wurtzite GaN in P63mc, P on N's site next to interstitial H, charge 0, spin 1/2, about Cs symmetry, nucleus: Ga with 4 N at 1.91 to 1.96 Å, 4.21 Å from the atom with the most spin, mean of 2 alike | PBEsol on HSE06 geometries (remark: this charge is never the stable one) | C$_Q$(⁶⁹Ga) 6.24 MHz | site spin magnetisation (Voronoi-cell integration) 0.006 electrons